Calculated properties

CrO6TiZr (P4_2nm)
functional: r2SCAN+U
volume per atom: 10.9 Å³/atom

Cd6LiMg (P-6m2)
functional: r2SCAN
volume per atom: 20.3 Å³/atom

As2Hg (C2/m)
functional: r2SCAN+rVV10
volume per atom: 26.6 Å³/atom

CuInSc (Pmma)
functional: r2SCAN
volume per atom: 18.6 Å³/atom